Computed values

crystal, symmetry, case, functional, remark, result
Tl₆SBr₄, "P4/mnc, no. 128", "neutral bromine vacancy defect, 44 atoms per supercell", r2SCAN, -, average outward breathing displacement of the defect's nearest neighbours -0.085 Å; largest displacement of a host atom 0.179 Å
Sn₂Ge₄Te₅S, "Pm, no. 6", -, r2SCAN, doubtful: the gap is so narrow that the bands may be inverted, hole conductivity effective mass (directional harmonic mean) 0.303 m_e
Y₂ScAg (110), "P4/mmm, no. 123", 9.9 Å slab, EV93, -, work function Φ 2.57 eV
Y₂CN₂O₂, "P3̄m1, no. 164", -, MACE-MPA-0 (machine-learned potential), -, V/N 14.3 Å3/atom